Calculated properties

[HSE] 4H-silicon carbide, Ti_{Si}-Mg_{Si} pair, both on k sites of Si, spin moment 2 μB in charge state 0 and 1 μB in charge state -1 (remark: the spin is unsure; such barriers missed their lab check, and real ones can be far lower): Eb (Marcus), hole capture, q = -1 = 0.09 eV
[HISS] anatase titanium dioxide in I4_1/amd, vanadium atom occupying a titanium lattice site, total magnetization (μB): 1 for q = 0, 2 for q = -1 (remark: the carrier changes its orbital on the way; such barriers missed their lab check, and real ones can be far lower): Marcus-theory energy barrier to electron capture, initial charge 0 = 0.01 eV
[DD-r2SCAN] HZO in Pc, point defect O_{i}, total magnetic moment 0 μB for q = +2 and 1 μB for q = +1, metastable configuration at q = +1 (remark: one charge is never the lowest (negative U); the carrier changes its orbital on the way; from an extrapolated curve; such barriers missed their lab check, and real ones can be far lower): Marcus-theory energy barrier to electron capture, initial charge +2 = 0.13 eV
[r²SCAN] cubic zinc sulfide, point defect Ge_{Zn}, total magnetization (μB): 0 for q = +2, 1 for q = +1 (remark: such barriers missed their lab check, and real ones can be far lower): Marcus-theory energy barrier to electron capture, initial charge +2 = 0.25 eV, classical hole-capture energy barrier from the crossing of the configuration-coordinate curves, initial charge +1 = 0.05 eV, Eb (Marcus), hole capture, q = +1 = 0.03 eV